DFT results

[harmonic transition-state theory on RPBE//rev-vdW-DF2] dissociation of adsorbed O3 into adsorbed O2 and O on O-precovered Ir(211) (9.1 O atoms per nm²), supercell area of 1.09 nm² (remark: the layer rearranges into a higher form than its reference, and a lower one may exist; an adsorbed state may be short-lived; it may split as it lands; the layer has a lower arrangement that the search missed; the search may have missed a lower arrangement of the layer; no saddle, as the path falls straight to the products): log10 of the forward rate constant in s⁻¹ (200 °C) = 10.3, log10 of the forward rate constant in s⁻¹ (300 °C) = 10.6, log10 of the forward rate constant in s⁻¹ (400 °C) = 10.9
[harmonic transition-state theory on RPBE//rev-vdW-DF2] reaction Ru(dmbd)(CO)2* → Ru(dmbd)(CO)* + CO* on Ru(10-15), dmbd: 2,3-dimethylbutadiene (remark: a bond is so stretched that an adsorbate may be little more than its pieces; the path may not begin at the reactant's pose; no saddle, as the path falls straight to the products): log10 of the forward rate constant in s⁻¹ (200 °C) = 11.8, log10 of the forward rate constant in s⁻¹ (300 °C) = 11.9, log10 of the forward rate constant in s⁻¹ (400 °C) = 12.0
[harmonic transition-state theory on RPBE//rev-vdW-DF2] elementary step Rh(CF3C(O)CC(CF3)O)(ads) → Rh(ads) + CF3C(O)CC(CF3)O(ads) on the Rh(100) surface (remark: a bond is so stretched that an adsorbate may be little more than its pieces; a ligand is bound by another atom than usual): log10 of the forward rate constant in s⁻¹ (200 °C) = 6.3, log10 of the forward rate constant in s⁻¹ (300 °C) = 7.4, log10 of the forward rate constant in s⁻¹ (400 °C) = 8.2
[harmonic transition-state theory on r2SCAN+rVV10//rev-vdW-DF2] reaction Mo(CH2CHCH2)Cp(CO)2* + H* → Mo(CH2CHCH2)(CO)2* + CpH* on Mo(321) precovered with 10.8 H per nm², supercell area of 1.67 nm² (remark: the same calculation in rev-vdW-DF2 missed its lab check on clean surfaces' barriers; an adsorbate's ring lies on the surface, and has nearly left its metal; the barrier may be too high, as the path starts above the reactants' lowest state; a lower path, on which other bonds change too, may exist; the barrier may be too low, as DFT didn't follow the whole path; DFT didn't follow the whole path; may be too fast, as any rise to the separated fragments isn't counted): log10 of the forward rate constant in s⁻¹ (200 °C, per site at unit coverages) = -9.6, log10 of the forward rate constant in s⁻¹ (300 °C, per site at unit coverages) = -5.4, log10 of the forward rate constant in s⁻¹ (400 °C, per site at unit coverages) = -2.5